| compound | symmetry | system | theory | remark | result |
|---|---|---|---|---|---|
| rhombohedral Zn3Mg4O7 | R3m | - | r2SCAN meta-GGA | - | calculated smallest direct gap 3.046 eV |
| monoclinic ordered TiI2.5Br0.5 | Cm | - | rVV10 | - | volume 34.1 Å³ per atom |
| cubic La2CaO4 | Fd-3m | - | HSE06 hybrid DFT | - | volume 18.6 Å³ per atom |
| cubic FeNaK2Br6 | Fm-3m | - | DFT (PBEsol) | not the ground state; without LO-TO splitting | top optical phonon 187 cm⁻¹ |
| orthorhombic SrS3 | Aea2 | biaxially strained by +1.2% in the (001) plane | HSE06 hybrid DFT | doubtful: two programs disagree under PBEsol | mean electron mass 0.80 electron masses |
| orthorhombic Fe2AgSbTe4 | Ama2 | - | DFT-LDA | not the ground state; doubtful: it includes the strain energy of another functional's geometry | energy relative to the I-42m order 13.19 meV/atom |
| tetragonal ZnBa3P2O | P4/mmm | - | HSE06 hybrid DFT | - | mean electron mass 0.47 electron masses |
| tetragonal PbSr2O4 | I4/mmm | - | BEEF-vdW | - | bulk modulus 88 GPa |
| hexagonal AlAgY | P-6m2 | - | PET-OMat-S (machine-learned potential) | - | shear modulus (Hill average) 39.23 GPa; Young's modulus (Hill average) 99.23 GPa; energy relative to the Imm2 structure 21.91 meV/atom; Poisson's ratio (Hill average) 0.265; longitudinal speed of sound in a polycrystal 4.657 km/s; transverse speed of sound in a polycrystal 2.635 km/s |
| tetragonal WN | I4_1md | - | r2SCAN meta-GGA | - | density of states within about 0.2 eV of the Fermi level 0.353 states/eV per atom; mean Fermi velocity 6.181 10⁵ m/s |
| hexagonal In3Rh2Ti3 | P-62m | - | LAK | doubtful: it includes the strain energy of another functional's geometry | energy of formation -0.49 eV per atom |
| orthorhombic ordered AuAl0.5In0.5S2 | P222_1 | lattice fixed to that of Au2ScInS4 | HSE06 hybrid DFT | - | calculated smallest direct gap 1.596 eV |
| orthorhombic AlFeSi2 | Cmcm | +4.5% [001] uniaxial strain, lateral dimensions fixed | vdW-DF3-opt2 | - | density of states within about 0.2 eV of the Fermi level 0.387 states/eV per atom |
| triclinic C10H6Br2AgI4N2 | P-1 | - | rVV10 | - | volume 18.0 Å³ per atom |
| tetragonal Ga6NiEu | P4/mmm | - | HSE06 hybrid DFT | - | bulk modulus 74 GPa |
| trigonal ordered Mg0.25Cd0.5Hg0.25Te | P3m1 | P3m1 site ordering, fraction of unlike pairs = 20% | HSE06 hybrid DFT | doubtful: two programs disagree under PBEsol | calculated band gap 1.15 eV |
| hexagonal InNi2CoSb | P-6m2 | +0.75% [1-100] uniaxial strain | MACE-MPA-0 (machine-learned potential) | - | volume 15.7 Å³ per atom |
| monoclinic NiCo5Ge4 | Pm | - | DFT (PBEsol) | - | energy of formation -0.19 eV per atom |
| orthorhombic TiWTe4 | Cmm2 | - | vdW-DF | - | density of states within about 0.2 eV of the Fermi level 0.622 states/eV per atom |
| rhombohedral Al3Cu3Pt | R3m | - | r2SCAN meta-GGA | - | lattice constant a 2.785 Å; lattice constant c 43.09 Å; density 8.031 g/cm³; mean distance to the nearest neighbour 2.548 Å |
| orthorhombic Mn3C | Pnma | - | BEEF-vdW | - | density of states within about 0.4 eV of the Fermi level 1.168 states/eV per atom |
| tetragonal Cr7Mo | I4/mmm | at 6 gigapascals | DFT (PBEsol) | - | bulk modulus 303 GPa |
| tetragonal AlGaCo | P4_2/mmc | - | r2SCAN meta-GGA | - | density of states within about 0.2 eV of the Fermi level 0.463 states/eV per atom; shear modulus (Hill average) 79.71 GPa; Young's modulus (Hill average) 200.2 GPa; elastic constant C11 280.1 GPa; elastic constant C12 26.78 GPa; elastic constant C13 72.56 GPa |
| monoclinic C5FeO5 | C2/c | at 2 gigapascals | HSE06+D3 | doubtful: two programs disagree under rVV10 | mean electron mass 3.33 electron masses |